DFT results

- Hf2 Nb1 O8 Ti1 [Cmm2, #35]: r²SCAN (remark: doubtful) average DOS within approximately ±0.4 eV of the Fermi level 0.259 states/eV per atom, DOS spin polarization near EF 82.57 %
- Ge1 Pb1 Sn2 [Pm, #6]: PBE average DOS within approximately ±0.4 eV of the Fermi level 0.209 states/eV per atom
- Ag1 Pb4 S4 Se4 [R3m, #160]: PBE+D3(BJ) average DOS within approximately ±0.4 eV of the Fermi level 0.481 states/eV per atom
- Ir1 Mn1 S4 [P21/c, #14]: PBEsol (remark: doubtful) average DOS within approximately ±0.4 eV of the Fermi level 0.160 states/eV per atom
- Nb1 S4 W1 [P-3m1, #164]: LDA (remark: doubtful) average DOS within approximately ±0.4 eV of the Fermi level 0.351 states/eV per atom
- Cu1 Mo9 Pt1 Ti1 [P4mm, #99]: PBEsol average DOS within approximately ±0.4 eV of the Fermi level 0.837 states/eV per atom
- Li4 Ni1 O8 Ru3 [R-3m, #166]: r²SCAN average DOS within approximately ±0.4 eV of the Fermi level 0.303 states/eV per atom, DOS spin polarization near EF -95.18 %, largest atomic spin magnetic moment 1.681 μB
- Mo2 Re2 S7 Se1 [P3m1, #156]: LDA average DOS within approximately ±0.4 eV of the Fermi level 0.432 states/eV per atom
- C3 Nb1 Ta1 Ti1 [Pm, #6], +4.5% shear deformation between [001] and [100]: MS2 average DOS within approximately ±0.4 eV of the Fermi level 0.312 states/eV per atom
- Al9 Nb1 Ta2 [C2/m, #12]: SCAN average DOS within approximately ±0.4 eV of the Fermi level 0.141 states/eV per atom
- WMoGe2Si2 [Cm]: PBEsol average DOS within approximately ±0.4 eV of the Fermi level 0.184 states/eV per atom
- B8 Mn1 Mo1 Zr2 [Pmmm, #47]: WC average DOS within approximately ±0.4 eV of the Fermi level 0.333 states/eV per atom, DOS spin polarization near EF 16.87 %, largest atomic spin magnetic moment 2.746 μB